DFT results

| crystal | system | theory | remark | result |
|---|---|---|---|---|
| H2O2/F⁻ oxidation of the Si-Si bond in the silicon cluster model Si(SiH3)3-SiH3, in water | stepwise oxidation by 1 molar preassociated etchant with 3 added explicit waters | ωB97M-V/SMD//B3LYP-D4 | this method missed its lab check; no saddle was found, so a constrained structure stands in for it | Gibbs energy of the first transition state relative to the separated reactants (Si-F forms and Si-Si breaks, 25 °C) 51.7 kJ/mol |
| reaction SiH(SiH3)2-SiH3 + F⁻ (Si-Si cleavage, aqueous, Si cluster model) | 3 additional explicit water molecules, 1 M etchant, associative mechanism | ωB97M-V/C-PCM//B3LYP-D4 | this method missed its lab check; no saddle was found, so a constrained structure stands in for it; in ωB97M-V/SMD it lies below a neighboring minimum, so is no barrier from that side | Gibbs energy of the first transition state relative to the separated reactants (Si-F forms, 25 °C) 52.1 kJ/mol; Gibbs energy of the second transition state relative to the separated reactants (Si-Si breaks, 25 °C) 99.7 kJ/mol |
| the aqueous oxidation of the Si-H bond of Si(SiH3)2F-H (a cluster model of silicon) by H2O2 with HCl | 3 further explicit waters, etchant at 1 mol/L, its parts already together, multistep oxidation | ωB97M-V/C-PCM//B3LYP-D4 | this method missed its lab check; in ωB97M-V/SMD it lies below a neighboring minimum, so is no barrier from that side | Gibbs energy of the first transition state relative to the separated reactants (Si-O forms and H transfer, 25 °C) 68.8 kJ/mol |
| the aqueous cleavage of the Ge-Ge bond of Ge(GeH3)2(OH)-GeH3 (a cluster model of germanium) by HF with H3O⁺ | 3 further explicit waters, etchant at 1 mol/L, its parts already together, associative path | ωB97M-V/SMD//B3LYP-D4 | this method missed its lab check; a structure keeps a stray imaginary mode | Gibbs energy of the first transition state relative to the separated reactants (Ge-F forms and H transfer, 25 °C) 13.8 kJ/mol |
| the aqueous oxidation of the Ge-Sn bond of GeF3-SnH3 (a cluster model of GeSn) by H2O2 | 3 further explicit waters, etchant at 1 mol/L, multistep oxidation | r2SCAN-D4/SMD//B3LYP-D4 | this method missed its lab check; no saddle was found, so a constrained structure stands in for it | Gibbs energy of the first transition state relative to the separated reactants (Ge-O forms, 25 °C) 29.6 kJ/mol |
| splitting of the Ge–Ge bond of the SiGe model cluster Ge(SiH3)2(OH)-GeH3 in water with HF2⁻ as the etching species | reactants plus 3 explicit H2O, etchant conc. 1 M, direct non-adduct route | PBE0-D3(BJ)/SMD//B3LYP-D4 | this method missed its lab check; the vibrations don't confirm a saddle | Gibbs energy of the first transition state relative to the separated reactants (Ge-F forms and Ge-Ge breaks, 25 °C) 131.3 kJ/mol |
| H3O⁺-assisted hydrolysis of Si(OH)3–OSi(OH)3 (a cluster mimicking SiO2) at the Si–O bond in water | 6 additional explicit water molecules, 1 M etchant, associative mechanism | ωB97M-V/C-PCM//B3LYP-D4 | this method missed its lab check; in ωB97M-V/SMD it lies below a neighboring minimum, so is no barrier from that side; probably too high, as the hydronium must stay beside the bond | Gibbs energy of the first transition state relative to the separated reactants (Si-O forms, 25 °C) 60.8 kJ/mol |
| oxidation by aqueous ClO⁻ of the Si-Si bond at a (100)-like Si(OH)F-Si edge site of the H-terminated Si10 cage model of silicon | extra explicit H2O: 3, etchant: 1 mol/L, reaction type: multistep oxidation | PBE0-D3(BJ)/SMD//B3LYP-D4 | this method missed its lab check; no saddle was found, so a constrained structure stands in for it | Gibbs energy of the first transition state relative to the separated reactants (Si-O forms, 25 °C) 34.7 kJ/mol |
| aqueous Si-C bond breaking with water as the reactant (SiF3-CH2Si(OH)3 cluster for SiC or SiCO) | extra explicit H2O: 3, medium: pure water, mechanism: associative | PBE0-D3(BJ)/SMD//B3LYP-D4 | this method missed its lab check; no saddle was found, so a constrained structure stands in for it | Gibbs energy of the first transition state relative to the separated reactants (Si-O forms, 25 °C) 21.2 kJ/mol |
| Ge–N bond cleavage in GeF3-NH2 (a cluster model of an oxidized germanium nitride surface) by H3PO4 in aqueous solution | 3 additional explicit water molecules, 1 M etchant, associative mechanism | LC-ωPBE-D3(BJ)/SMD//B3LYP-D4 | this method missed its lab check; in ωB97M-V/SMD it lies below a neighboring minimum, so is no barrier from that side | Gibbs energy of the first transition state relative to the separated reactants (Ge-O forms and H transfer, 25 °C) 28.6 kJ/mol |
| reaction of aqueous HF2⁻ with Si(SiH3)3-Cl (a cluster model of Si after halogen etching) that breaks the Si-Cl bond | 4 additional explicit water molecules, 1 M etchant, associative mechanism | PBE0-D3(BJ)/SMD//B3LYP-D4 | this method missed its lab check; no saddle was found, so a constrained structure stands in for it | Gibbs energy of the first transition state relative to the separated reactants (Si-F forms, 25 °C) 29.9 kJ/mol; Gibbs energy of the second transition state relative to the separated reactants (Si-Cl breaks, 25 °C) -6.3 kJ/mol |
| reaction [In(OH)3–OSi(OH)3]⁻(aq) + HF(aq) (In–O cleavage, In silicate cluster model) | 3 added explicit waters, c(etchant) = 1 mol/L, via initial addition of the new group to the metal | LC-ωPBE-D3(BJ)/SMD//B3LYP-D4 | this method missed its lab check; includes the metal's uptake of water; the metal may hold too few waters; forms with a further bridge, which can be much lower, were left out | Gibbs energy of the first transition state relative to the separated reactants (In-F forms, 25 °C) -9.3 kJ/mol; Gibbs energy of the second transition state relative to the separated reactants (2 H transfers, 25 °C) -7.0 kJ/mol; Gibbs energy of the third transition state relative to the separated reactants (In-O breaks, 25 °C) -5.7 kJ/mol |
| the aqueous cleavage of the Si-H bond of SiH2(GeH3)-H (a cluster model of SiGe) by NH2O⁻ | 3 further explicit waters, etchant at 1 mol/L, associative path | ωB97M-V/SMD//B3LYP-D4 | this method missed its lab check; the vibrations don't confirm a saddle | Gibbs energy of the first transition state relative to the separated reactants (Si-O forms, 25 °C) 29.8 kJ/mol |
| the aqueous cleavage of the Si-H bond of SiH(SiH3)F-H (a cluster model of silicon) by HF2⁻ | 3 further explicit waters, etchant at 1 mol/L, associative path | LC-ωPBE-D3(BJ)/SMD//B3LYP-D4 | this method missed its lab check; no saddle was found, so a constrained structure stands in for it | Gibbs energy of the first transition state relative to the separated reactants (Si-F forms, 25 °C) 31.0 kJ/mol |
| Si–O bond cleavage in SiF3-OSiH3 (a cluster model of SiO2) by H2SO4 in aqueous solution | reactants plus 3 explicit H2O, preformed etchant complex conc. 1 M, associative mechanism | ωB97M-V/SMD//B3LYP-D4 | this method missed its lab check | Gibbs energy of the first transition state relative to the separated reactants (Si-O forms, 25 °C) 37.3 kJ/mol; Gibbs energy of the first intermediate relative to the separated reactants (adduct, 25 °C) 35.9 kJ/mol |
| the aqueous cleavage of the Sn-O bond of Sn(OH)F2-OSn(OH)3 (a cluster model of SnO2) by F⁻ | 3 further explicit waters, etchant at 1 mol/L, a path on which the metal first binds the new group | LC-ωPBE-D3(BJ)/SMD//B3LYP-D4 | this method missed its lab check; the vibrations don't confirm a saddle; includes the metal's uptake of water; the metal may hold too few waters; forms with a further bridge, which can be much lower, were left out | Gibbs energy of the first transition state relative to the separated reactants (Sn-F forms and H transfer, 25 °C) -95.0 kJ/mol |
| the aqueous cleavage of the Ge-Ge bond of GeH(GeH3)2-GeH3 (a cluster model of germanium) by HF with H3O⁺ | 3 further explicit waters, etchant at 1 mol/L, its parts already together, dissociative path | ωB97M-V/SMD//B3LYP-D4 | this method missed its lab check | Gibbs energy of the first transition state relative to the separated reactants (Ge-Ge breaks and 2 H transfers, 25 °C) 173.4 kJ/mol; Gibbs energy of the intermediate relative to the separated reactants (with the bond broken and nothing in its place, 25 °C) 120.7 kJ/mol; Gibbs energy of the product complex relative to the separated reactants (25 °C) 29.6 kJ/mol |
| aqueous Y(OH)2(H2O)-OY(OH)2(H2O) + F⁻ reaction (Y–O cleavage, Y2O3 cluster model) | 3 added explicit waters, c(etchant) = 1 mol/L, via initial addition of the new group to the metal | PBE0-D3(BJ)/SMD//B3LYP-D4 | this method missed its lab check; includes the metal's uptake of water; the metal may hold too few waters; forms with a further bridge, which can be much lower, were left out | Gibbs energy of the first transition state relative to the separated reactants (Y-F forms, 25 °C) -12.0 kJ/mol; Gibbs energy of the product complex relative to the separated reactants (25 °C) -32.4 kJ/mol |
| aqueous reaction in which the HO2⁻ anion oxidizes the germanium–silicon bond of the SiGe model cluster Ge(SiH3)(OH)2-SiH3 | extra explicit H2O: 2, etchant: 1 mol/L, reaction type: multistep oxidation | r2SCAN-D4/SMD//B3LYP-D4 | this method missed its lab check | Gibbs energy of the first transition state relative to the separated reactants (Si-O forms, 25 °C) 17.6 kJ/mol; Gibbs energy of the first intermediate relative to the separated reactants (with the bond whole, 25 °C) -1.6 kJ/mol; Gibbs energy of the second transition state relative to the separated reactants (Ge-Si breaks, 25 °C) 10.1 kJ/mol; Gibbs energy of the second intermediate relative to the separated reactants (with the bond broken and nothing in its place, 25 °C) -8.5 kJ/mol; Gibbs energy of the third transition state relative to the separated reactants (Ge-O forms and O-O breaks, 25 °C) 0.3 kJ/mol |
| Ge–Ge scission by F⁻ in aqueous media (germanium modeled as the GeH2(GeH3)–GeH3 cluster) | reactants plus 4 explicit H2O, etchant conc. 1 M, direct non-adduct route | ωB97M-V/SMD//B3LYP-D4 | this method missed its lab check; no saddle was found, so a constrained structure stands in for it | Gibbs energy of the first transition state relative to the separated reactants (Ge-F forms and Ge-Ge breaks, 25 °C) 136.7 kJ/mol; Gibbs energy of the second transition state relative to the separated reactants (Ge-O forms, 25 °C) 135.2 kJ/mol |
| Si-C bond scission of SiF3-CH2Cl by water in aqueous solution (cluster model of an as-made or plasma-exposed low-k film) | extra explicit H2O: 3, medium: pure water, mechanism: associative | ωB97M-V/C-PCM//B3LYP-D4 | this method missed its lab check; no saddle was found, so a constrained structure stands in for it | Gibbs energy of the first transition state relative to the separated reactants (Si-O forms, 25 °C) 25.7 kJ/mol |
| the aqueous cleavage of the Sn-O bond of Sn(OH)3-OSn(OH)3 (a cluster model of SnO2) by F⁻ | 6 further explicit waters, etchant at 1 mol/L, a path on which the metal first binds the new group | ωB97M-V/SMD//B3LYP-D4 | this method missed its lab check; includes the metal's uptake of water; the metal may hold too few waters; forms with a further bridge, which can be much lower, were left out | Gibbs energy of the first transition state relative to the separated reactants (Sn-F forms, 25 °C) -83.5 kJ/mol; Gibbs energy of the intermediate relative to the separated reactants (with the bond whole and a new group other than water on the metal, 25 °C) -143.1 kJ/mol; Gibbs energy of the product complex relative to the separated reactants (25 °C) -130.6 kJ/mol |
| aqueous cleavage of the Si-N bond of Si(SiH3)(NH2)2-NHSiH3 (a cluster model of silicon-rich nitride) by HF with H3O⁺ | reactants plus 3 explicit H2O, preformed etchant complex conc. 1 M, associative mechanism | ωB97M-V/SMD//B3LYP-D4 | this method missed its lab check | Gibbs energy of the first transition state relative to the separated reactants (Si-O forms, 25 °C) -19.9 kJ/mol; Gibbs energy of the first intermediate relative to the separated reactants (adduct, 25 °C) -34.9 kJ/mol; Gibbs energy of the third transition state relative to the separated reactants (Si-F forms and 2 H transfers, 25 °C) -44.5 kJ/mol |
| Si-Si bond cleavage in SiF3-SiH2SiH3 (a cluster model of silicon) by OH⁻ in aqueous solution | 3 additional explicit water molecules, 1 M etchant, associative mechanism | ωB97M-V/C-PCM//B3LYP-D4 | this method missed its lab check; no saddle was found, so a constrained structure stands in for it | Gibbs energy of the first transition state relative to the separated reactants (Si-O forms, 25 °C) 43.3 kJ/mol |